Calculated properties

formula	system	method	remark	N 1s core-level shift with respect to N bound to 2 C and Zr in gaseous TDMAZ after adding the adsorbate-free surface's work function [eV]	initial-state part of the N 1s shift (relative to N bonded to 2 C and Zr in gaseous Zr(NMe2)4, after adding the adsorbate-free surface's work function) [eV]	final-state (screening) part of the N 1s shift (relative to N bonded to 2 C and Zr in gaseous Zr(NMe2)4, after adding the adsorbate-free surface's work function) [eV]
bare Mo(110)	N atom (bonded to 2 C and Zr, and to Mo of the surface; one of 3 alike) of intact adsorbed Zr(NMe2)4, coverage 0.89 per nm²	r2SCAN ΔSCF on r2SCAN+rVV10 geometries	not checked against measurements	0.44	2.56	-2.12